Calculated properties

Crystal; Symmetry; Functional; Result
TiMnRhSi; F-43m; HSEsol; B0 259 GPa
YLiSSe; Cmm2; hybrid DFT (HSE06); calculated Eg 2.9 eV